Simulation summary

HoVO4 in I41/amd
functional: r2SCAN+rVV10
interband spacing to the next-higher band at the electron band edge: 0.71 eV
smallest separation ΔE_min to the next band for near-edge hole states: 0.06 eV
m_h* along the lightest direction: 3.41 m_e
hole effective mass in the heaviest direction: 6.75 m_e
energy separation between the VBM and the opposite-spin valence band edge: 0.00 eV
vertical energy spacing from the valence band edge to the next band below: 0.37 eV